When Cu$_2$CN$_2$ [I4/mmm] is calculated with vdW-DF-cx (remark: without LO-TO splitting), the highest Γ-point phonon frequency is 1946 cm-1.